GGA-PBEsol predicts that BaCoF4 (Cmc21) has a magnetic moment per atom of 0.50 Bohr magnetons per atom. PBEsol+SOC predicts that VZr (Pm-3m) (uniaxially strained by +2.4% along [001]) has a magnetic moment per atom of 0.00 Bohr magnetons per atom. GGA-PBE predicts that Mn2CoNi (Pmmm) (-1.2% equibiaxial strain in (010)) has a magnetic moment per atom of 0.00 Bohr magnetons per atom. HSEsol gives VSSe (P-6m2) (FM state) a magnetic moment per atom of 0.33 Bohr magnetons per atom. GGA-PBE predicts that HfCrCN (R3m) has a magnetic moment per atom of 0.61 Bohr magnetons per atom. GGA-PBE predicts that V3Ir5C2 (P4/mbm) has a magnetic moment per atom of 0.00 Bohr magnetons per atom. r²SCAN gives MgCo3O4 (Amm2) (remark: not the ground state) a magnetic moment per atom of 1.12 Bohr magnetons per atom. GGA-PBEsol predicts that K3MoF6 (Fm-3m) has a magnetic moment per atom of 0.30 Bohr magnetons per atom. GGA-PBE gives Ce2Ni2In (P4/mbm) (on the lattice of La2Ni2In) a magnetic moment per atom of 0.12 Bohr magnetons per atom. GGA-PBEsol predicts that VMoTe4 (P-6m2) has a magnetic moment per atom of 0.15 Bohr magnetons per atom. GGA-PBE predicts that YScFe4 (F-43m) (-1.5% equibiaxial strain in (001)) has a magnetic moment per atom of 0.95 Bohr magnetons per atom. SCAN gives Fe (I4/mmm) a magnetic moment per atom of 0.00 Bohr magnetons per atom. When Fe (bct, I4/mmm) is measured, the saturation moment per atom is 2.2 μB (40 K, 0.8 nm film on MgO(001), Au capped, polarised neutron reflection). PBE+U gives Cu2AgF3 (P-3m1) a magnetic moment per atom of 0.04 Bohr magnetons per atom. WC predicts that Na2MnCl4 (Pbam) has a magnetic moment per atom of 0.71 Bohr magnetons per atom. GGA-PBE predicts that Mo3Co8Al (R3m) has a magnetic moment per atom of 0.45 Bohr magnetons per atom. PBE+U gives CuZnVO4 (P4122) a magnetic moment per atom of 0.00 Bohr magnetons per atom.